Calculated properties

[SCAN+rVV10] TaSn₂PtS₈ in P2/m: computed E_g = 0.00 eV
[PBEsol+DMFT] Mo₅Al₂C₃ in R3̄m, at the lattice parameters of Cr₅Al₂C₃: computed E_g = 0.00 eV
[r2SCAN+D3(BJ)-ATM] BaSr₃Pt₄Te₄ in C2/m, under uniaxial strain of +0.5% in the [010] direction: computed E_g = 0.00 eV
[SCAN] Cd₃MgS₂Se₂ in Cmmm, +1% strain along the [010] axis, no transverse cell relaxation: computed E_g = 0.00 eV
[WC] InAl₃SbAs₃ in P3m1, (0001) biaxial strain, ε = -2%: computed E_g = 0.42 eV
[revPBE0] ScSb₃Se₄Te₂ in Cm, under uniaxial strain of -1% in the [010] direction: computed E_g = 1.54 eV
[B3PW91] CdHfN2 in P3m1: computed E_g = 2.56 eV
[HSE06] YPd2Sn2 in I4/mmm: computed E_g = 0.00 eV
[rSCAN] Ti₂TaNbCo₄Al₄ in Cm: computed E_g = 0.00 eV
[HSE06] In₂Al₅P₃As₄ in R3m: computed E_g = 1.50 eV
[HISS] NbO₂ in I4₁/amd: computed E_g = 0.00 eV [experiment: NbO2 (I41/a): band gap = 0.88 eV]
[WC] Cu₉Cd₂Ge in P4/mmm: computed E_g = 0.00 eV
[HISS] HfRhSn in Pnma: computed E_g = 0.00 eV
[r²SCAN] MgV₂O₅ in Cmcm, +2.4% strain along the [001] axis, no transverse cell relaxation: computed E_g = 1.22 eV
[HSE06] AlGaSSe2 in P1: computed E_g = 2.98 eV
[PBEsol] CaRuPtSi₂ in I4̄m2: computed E_g = 0.00 eV
[DD-RSH-CAM] Cs₃TlF₆ in I4/mmm: computed E_g = 8.51 eV
[HISS] GdNiSi in I4₁md: computed E_g = 0.00 eV
[r²SCAN] IrCo₅Ni₄ in P3m1, pressure: 5 GPa: computed E_g = 0.00 eV
[GW (G0W0 from r2SCAN)] Mg₂GaAl₃O₈ in R3m, (101̄0) plane strained biaxially by +2.4%, remaining dimensions unchanged: computed E_g = 5.98 eV
[HSE06] InSnCrCl₆ in P3, shear strain of +3% between the [11̄00] and [112̄0] directions: computed E_g = 2.73 eV
[HSE06] Li4B4TeSSe6 in P1: computed E_g = 2.72 eV
[LDA] CuTi₂Sb₃ in P4̄m2, shear strain of +3.6% between the [100] and [001] directions: computed E_g = 0.00 eV
[r2SCAN+rVV10] V₄Ni₃ in P6/mmm: computed E_g = 0.00 eV
[HSE06] Au₅ScS₄ in P1̄, at the lattice parameters of Au₅AsS₄: computed E_g = 0.56 eV
[PBEsol] BaF₂ in P4/nmm, under uniaxial strain of -1.5% in the [110] direction: computed E_g = 6.35 eV [experiment: unstrained BaF2 (Fm-3m): band gap = 10.59 eV]
[rev-vdW-DF2] ordered Ta₃Te₁.₅S₀.₅ in Amm2, pressure: 6 GPa: computed E_g = 0.00 eV
[optB86b-vdW] KRuO3 in R-3, +4.5% biaxial strain in the (0001) plane: computed E_g = 0.00 eV
[HSE06+D3(BJ)] hexagonal Sb2Te in P-3m1, +1.5% shear strain between [11-20] and [1-100]: computed E_g = 0.00 eV
[MN15-L] C₁₆H₆N₄O₄ in P2₁, pressure: 4.5 GPa: computed E_g = 1.28 eV
[TASK] Cu₂GeSe₃ in Cmc2₁, (010) biaxial strain, ε = -1.5%: computed E_g = 0.54 eV [experiment: unstrained Cu2GeSe3 (tetragonal): band gap = 0.79 eV (77 K, photoconductivity)]
[rSCAN] CoRh₃Sb₄S₄ in R3, at the lattice parameters of CoRh₃As₄S₄: computed E_g = 1.01 eV